Calculated properties

Task: estimate the r2SCAN+SOC result for a neutral In vacancy in Pd3Au2In2 (space group R-3m) (28-atom cell, from the pure elements) (remark: doubtful: it includes the strain energy of another functional's geometry).
Answer: defect formation energy 1.85 eV

Q: What does HSE give for a neutral platinum-on-titanium antisite (10-fold site) in rhombohedral Ti2PtNiSi2 (space group No. 160) (24-atom cell, from the pure elements) (remark: doubtful: it includes the strain energy of another functional's geometry)?
A: The defect formation energy is 3.92 eV.

Task: estimate the r2SCAN+D3(BJ) result for a neutral O interstitial in Cd3Zn5S2Te6 (space group Cm) (32-atom cell, from the pure elements).
Answer: defect formation energy -0.64 eV

Q: What does r2SCAN+rVV10 give for a neutral titanium monovacancy (site 1 of 4) in trigonal Ti9VSi6 (space group No. 149) (32-atom cell, from the pure elements)?
A: The defect formation energy is 2.93 eV.

Task: estimate the HSE result for a neutral oxygen monovacancy (site 4 of 4) in monoclinic NaLaNiWO6 (space group No. 11) (40-atom cell, from the pure elements) (remark: doubtful: it includes the strain energy of another functional's geometry).
Answer: defect formation energy 5.97 eV

Q: What does DFT-LDA give for a neutral antimony monovacancy (site 6 of 6) in triclinic In6AlPSb6 (space group No. 1) (28-atom cell, from the pure elements) (remark: doubtful: it includes the strain energy of another functional's geometry)?
A: The defect formation energy is 2.67 eV.

Q: What does PET-MAD-S 1.6 (machine-learned potential) give for a neutral molybdenum-on-titanium antisite in monoclinic HfTiMo2N2 (space group No. 6) (24-atom cell, from the pure elements)?
A: The defect formation energy is 1.98 eV.

Task: estimate the GGA-PBEsol result for a neutral neptunium monovacancy in tetragonal NpSbTe (space group No. 129) (24-atom cell, from the pure elements) (remark: doubtful).
Answer: defect formation energy 1.67 eV

Task: estimate the GGA-PBEsol result for a neutral Al vacancy (site 1 of 5) in Ag3Al5 (space group P4mm) (32-atom cell, Al-rich) (remark: doubtful).
Answer: defect formation energy 0.82 eV

Q: What does WC give for the neutral hydrogen interstitial in monoclinic Al5As3Se3 (space group No. 6) (33-atom cell, from the pure elements) (remark: doubtful: it includes the strain energy of another functional's geometry)?
A: The defect formation energy is 0.99 eV.

Task: estimate the HSE result for the neutral fluorine interstitial in monoclinic In3Ga4P5As2 (space group No. 8) (42-atom cell, from the pure elements) (remark: doubtful: it includes the strain energy of another functional's geometry).
Answer: defect formation energy -1.05 eV

Q: What does MACE-MPA-0 (machine-learned potential) give for a neutral cadmium monovacancy (site 2 of 5) in rhombohedral Cd5Zn2S6Se (space group No. 160) (42-atom cell, from the pure elements)?
A: The defect formation energy is 2.98 eV.

Task: estimate the PET-MAD-S 1.6 (machine-learned potential) result for a neutral yttrium monovacancy in tetragonal YHf2Rh3 (space group No. 123) (24-atom cell, from the pure elements).
Answer: defect formation energy 2.66 eV

Task: estimate the HSE result for a neutral iron-on-aluminum antisite in orthorhombic Fe2PdAl2B2 (space group No. 65) (35-atom cell, from the pure elements) (remark: doubtful: it includes the strain energy of another functional's geometry).
Answer: defect formation energy 0.46 eV

Q: What does HSE give for a neutral He interstitial in Al2CO (space group I-42d) (32-atom cell, from the pure elements) (remark: doubtful: it includes the strain energy of another functional's geometry)?
A: The defect formation energy is 2.39 eV.

Task: estimate the r2SCAN+rVV10 result for the neutral helium interstitial in orthorhombic Zr4PN2 (space group No. 63) (28-atom cell, from the pure elements) (remark: doubtful: it includes the strain energy of another functional's geometry).
Answer: defect formation energy 2.81 eV

Q: What does MS-B86bl give for a neutral carbon monovacancy in tetragonal NaBa4CuC2O10 (space group No. 121) (36-atom cell, from the pure elements) (remark: doubtful: it includes the strain energy of another functional's geometry)?
A: The defect formation energy is 6.21 eV.

Q: What does OFR2 give for a neutral antimony monovacancy (4-fold site) in tetragonal Sr2MgPd4Sb3 (space group No. 115) (30-atom cell, from the pure elements) (remark: doubtful: it includes the strain energy of another functional's geometry)?
A: The defect formation energy is 3.80 eV.

Q: What does GGA-PBEsol give for a neutral cobalt monovacancy in tetragonal FeCoPtNi (space group No. 119) (32-atom cell, from the pure elements)?
A: The defect formation energy is 1.60 eV.

Task: estimate the r2SCAN+SOC result for a neutral zinc monovacancy (site 1 of 2) in tetragonal MgAgZn2 (space group No. 119) (32-atom cell, from the pure elements) (remark: doubtful: it includes the strain energy of another functional's geometry).
Answer: defect formation energy 0.80 eV

Q: What does SevenNet-0 (machine-learned potential) give for a neutral tin interstitial in monoclinic SnGeSe3 (space group No. 14) (40-atom cell, from the pure elements) (remark: doubtful: it includes the strain energy of another functional's geometry)?
A: The defect formation energy is 0.57 eV.

Task: estimate the optB88-vdW result for a neutral selenium monovacancy in monoclinic NbWS3Se (space group No. 6) (36-atom cell, from the pure elements) (remark: doubtful: it includes the strain energy of another functional's geometry).
Answer: defect formation energy 2.53 eV

Task: estimate the rMS-RPBEl result for a neutral phosphorus interstitial in monoclinic In2GaP3 (space group No. 4) (24-atom cell, from the pure elements) (remark: doubtful: it includes the strain energy of another functional's geometry).
Answer: defect formation energy 3.31 eV

Q: What does HSE give for a neutral nickel monovacancy (site 4 of 4) in orthorhombic RhCoNi4Al6 (space group No. 25) (24-atom cell, from the pure elements) (remark: doubtful: it includes the strain energy of another functional's geometry)?
A: The defect formation energy is 1.38 eV.

Task: estimate the PET-OMat-S (machine-learned potential) result for a neutral P interstitial in In7GaP4As4 (space group R3m) (48-atom cell, from the pure elements).
Answer: defect formation energy 2.10 eV

Q: What does rev-vdW-DF2 give for a neutral titanium monovacancy (next to 3 S and 3 Se) in trigonal TiSnS3Se (space group No. 156) (36-atom cell, from the pure elements)?
A: The defect formation energy is 5.15 eV.

Q: What does PET-OMat-S (machine-learned potential) give for a neutral Sn vacancy (next to 4 Mg and 8 Sn) in MgSn2 (space group R32) (24-atom cell, Sn-rich)?
A: The defect formation energy is 0.49 eV.

Task: estimate the r²SCAN result for a neutral scandium monovacancy in rhombohedral Sc3IrO6 (space group No. 148) (40-atom cell, from the pure elements) (remark: doubtful: two programs disagree under PBEsol).
Answer: defect formation energy 8.90 eV

Task: estimate the r²SCAN result for a neutral gold monovacancy in cubic Mg2RhAu (space group No. 225) (32-atom cell, from the pure elements).
Answer: defect formation energy 1.53 eV

Q: What does r2SCAN+SOC give for a neutral silicon-on-germanium antisite in monoclinic GeSi8C (space group No. 8) (60-atom cell, from the pure elements) (remark: doubtful: it includes the strain energy of another functional's geometry)?
A: The defect formation energy is -0.06 eV.

Task: estimate the MACE-MPA-0 (machine-learned potential) result for a neutral oxygen monovacancy in orthorhombic InCu3O2 (space group No. 49) (24-atom cell, from the pure elements).
Answer: defect formation energy 2.36 eV

Q: What does PBEsol+D3(BJ) give for a neutral nitrogen monovacancy (site 3 of 4) in monoclinic SrMg3SnN4 (space group No. 8) (27-atom cell, from the pure elements) (remark: doubtful: it includes the strain energy of another functional's geometry)?
A: The defect formation energy is 3.44 eV.